r2SCAN with the coupling to phonons predicts that Mo3C2 (R-3c, No. 167) has a γ (r2SCAN) of 25.37 mJ/(mol K²).
Meep, on r2SCAN with the gap of HSE06 gives Zr2Ru3Sb2 (R3m, No. 160) (gap: HSE06, wavelength: 450, period: 100, width: 30, height: 150) an extinction ratio of the wire-grid polariser at a wavelength of 450 nm of 41.5 dB and a WGP transmittance at 450 nm of 68 %.
HSE06 gives BeBr2 (P4_2/nmc, No. 137) a theoretical Eg of 5.30 eV.
r2SCAN predicts that YAgMgTe3 (R3m, No. 160) (temperature: 300) has a c-axis κ_lat at 300 K from first-principles Boltzmann transport (r²SCAN) of 0.97 W m-1 K-1.
r2SCAN predicts that LiNi3 (Pm-3m, No. 221) has a V/N of 10.5 Å^3/atom.
r2SCAN gives ordered Mg0.5Cd0.5Ag3 (Fm-3m, No. 225) a ΔHf of -0.08 eV/atom.
r2SCAN+U predicts that BaV4O11 (Cmc2_1, No. 36) has a ΔHf of -2.44 eV/atom.
PBEsol predicts that Ti9Si7 (I-42m, No. 121) has a V/N of 14.6 Å^3/atom.
r2SCAN predicts that Ti6Ga2O (Fm-3m, No. 225) has a ΔHf of -0.95 eV/atom.
G₀W₀@r2SCAN gives AgBi3 (Imm2, No. 44) a G0W0 electron lifetime at 2 eV of 8.8 fs, a mean free path for inelastic scattering of 2 eV electrons at the G0W0 level of 7.1 nm, a mean free path for inelastic scattering of 5 eV electrons at the G0W0 level of 2.0 nm, a quasihole lifetime at 2 eV from one-shot GW of 7.6 fs and a hot-hole inelastic mean free path λh at 2 eV from one-shot GW of 5.4 nm.
r2SCAN predicts that LiBe2BO4 (Pmn21) has a ΔHf of -2.76 eV/atom.
an optimally tuned hybrid (PBE-based) predicts that TlNi3ScHf3Te8 (Cm) has an optimally tuned short-range exact-exchange fraction of 32.0 % and a quadratic spread of the Wannier function used to tune the functional of 3.17 Å².